formula, space group, system, method, result
ordered AlSb0.125As0.875, F-43m, -, r2SCAN meta-GGA, magnetization M 0.00 μB/atom
Pd3Cd, I4/mmm, -, r2SCAN meta-GGA, atomic volume 15.9 A^3/atom
HfZrC(101), C2/m, -, r2SCAN meta-GGA, work function φ 3.62 eV
Ca6PtAg5, Cmmm, (100) surface, r2SCAN meta-GGA, surface energy 0.63 J m-2
TiTaN, P2/m, -, r2SCAN meta-GGA, magnetization M 0.00 μB/atom
K2AuBi, Cmcm, -, HSE06 hybrid DFT, calculated direct gap E_g^dir 1.58 eV; calculated SOC-corrected band gap 1.32 eV
ordered Mg0.5Hg0.25Zn0.25S(001), I-42m, -, r2SCAN meta-GGA, surface energy 0.66 J m-2
Li2Ba4Cd3As6, Cmcm, -, r2SCAN+rVV10, magnetization M 0.00 μB/atom
Be2TeSe, I-42d, (110) surface, "HSE06, as a correction to r2SCAN+rVV10", "ionisation potential at the HSE06 level 5.93 eV; E_vac − E_CBM (HSE06, most stable face) 3.11 eV"
antiperovskite Yb3SnO, -, -, r2SCAN meta-GGA, G-modulus 53 GPa; E 126 GPa
Mn2Ni5Ge, Pbam, -, r2SCAN meta-GGA, G-modulus 80 GPa; E 208 GPa
ZrCoGa, P-62m, -, r2SCAN meta-GGA, G-modulus 73 GPa; E 186 GPa
rutile SnO2, P42/mnm, interstitial N, "the study of a defect (r2SCAN, against HSE06's band edges)", "mid-gap defect formation energy in the most favourable chemical-potential limit 6.08 eV; ΔE_f of the interstitial (E_F at mid-gap, μ of the pure element) 5.05 eV"
Mo2O3, R-3c, -, HSE06 hybrid DFT, largest atomic magnetic moment 1.07 μB; J_s 0.00 T
La4Bi3Se, P2/c, -, r2SCAN+rVV10, E_f -1.53 eV/atom
Li2Ca4Si4O13, P-1, -, r2SCAN meta-GGA, magnetization M 0.00 μB/atom